Computed values

Calculations on an O atom (bonded to 1 In, 1 Ga and 2 Zn; to 1 In, 1 Ga and 1 Zn without the defect; 3.98 Å from the defect) at interstitial H (charge -1; as a hydroxyl; nearest metals Zn at 2.3 Å, Zn at 2.4 Å, In at 2.5 Å, Zn at 2.8 Å and Zn at 3.1 Å) in amorphous InGaZnO_x (In/Ga/Zn molar ratio 1/1/2) with LAK on r2SCAN geometries (remark: such values missed their lab check; a learned potential made the glass; metals trap two of the electrons, and in HSE06 such forms are almost never as stable as charge +1) yield a ¹⁷O QCC (C_Q) of 2.15 MHz.

With LAK on r2SCAN geometries, we obtain for an O atom (bonded to 1 In and 2 Ga; 3.95 Å from the defect) at interstitial H (charge +1; as a hydroxyl; nearest metals Zn at 2.4 Å, In at 2.5 Å, Zn at 2.8 Å, Zn at 2.9 Å and Ga at 3.2 Å) in low-density amorphous InGaZnO4 (4.75 g/cm³) (remark: such values missed their lab check; a learned potential made the glass; includes a lasting rearrangement of the glass) a ¹⁷O QCC (C_Q) of 5.68 MHz.

With r2SCAN with semicore states, we obtain for an O atom (bonded to 1 In, 2 Ga and 1 Zn at 1.90 to 2.11 Å) in amorphous InGaZnO_x (In/Ga/Zn molar ratio 3/1/2) (quenched, defect-free, sample ID 2) (remark: such values missed their lab check; a learned potential made the glass) a ¹⁷O QCC (C_Q) of 3.20 MHz.

With DFT (r2SCAN), we obtain for an O atom (bonded to 4 In; 3.62 Å from the defect) at interstitial H (charge +1; as a hydroxyl; nearest metals In at 2.5 Å, In at 2.6 Å, In at 2.9 Å, In at 3.1 Å and In at 3.3 Å) in glassy In2O3 (remark: such values missed their lab check; a learned potential made the glass; the structure isn't a minimum in HSE06) a ¹⁷O QCC (C_Q) of -1.84 MHz and an asymmetry parameter of the nuclear quadrupole interaction of 0.48.

Calculations on an O atom (bonded to 3 In; 2.77 Å from the defect) at an O vacancy (charge 0; the missing O was bonded to 2 In and 2 Ga; nearest metals Ga at 1.5 Å, Ga at 1.9 Å, In at 2.4 Å, In at 2.5 Å and Zn at 3.5 Å) in amorphous InGaZnO_x (In/Ga/Zn molar ratio 4/2/3) with HSE06 on r2SCAN geometries (remark: such values missed their lab check; a learned potential made the glass; it may ionize in a larger cell) yield a ¹⁷O QCC (C_Q) of 5.06 MHz.

Calculations on an O atom (bonded to 1 In, 1 Ga and 1 Zn; 2.91 Å from the defect) at an O vacancy holding one H (charge -1; as H on metal; the missing O was bonded to 1 In and 2 Ga; nearest metals Ga at 1.9 Å, In at 2.0 Å, Ga at 2.7 Å, Zn at 3.1 Å and Zn at 3.3 Å) in amorphous InGaZnO_x (In/Ga/Zn molar ratio 2/1/1) with DFT (r2SCAN) (remark: such values missed their lab check; a learned potential made the glass; it may ionize in a larger cell; metals trap two of the electrons, and in HSE06 such forms are almost never as stable as charge +1) yield a ¹⁷O QCC (C_Q) of 5.29 MHz and an asymmetry parameter of the nuclear quadrupole interaction of 0.65.

Calculations on an O atom (bonded to 1 In, 2 Ga and 1 Zn; to 2 Ga and 1 Zn without the defect; 3.25 Å from the defect) at an O vacancy holding two H (charge 0; as two H on metals; the missing O was bonded to 2 In, 1 Ga and 1 Zn; nearest metals In at 1.6 Å, Ga at 1.8 Å, Zn at 2.7 Å, In at 3.3 Å and Ga at 3.8 Å) in amorphous In-Ga-Zn oxide (In:Ga:Zn = 1:3:2) with HSE06 on r2SCAN geometries (remark: such values missed their lab check; a learned potential made the glass; the structure isn't a minimum in HSE06; includes a lasting rearrangement of the glass) yield a ¹⁷O QCC (C_Q) of 3.25 MHz.

Calculations on an O atom (bonded to 1 In, 1 Ga and 1 Zn; 2.82 Å from the defect) at an O vacancy holding two H (charge 0; as two H on metals; the missing O was bonded to 2 Ga and 1 Zn; nearest metals Zn at 1.9 Å, Ga at 1.9 Å, Ga at 2.1 Å, Ga at 3.0 Å and Ga at 3.1 Å) in amorphous InGaZnO_x (In/Ga/Zn molar ratio 1/1/4) with HSE06 on r2SCAN geometries (remark: such values missed their lab check; a learned potential made the glass; includes a lasting rearrangement of the glass) yield a ¹⁷O QCC (C_Q) of 5.63 MHz.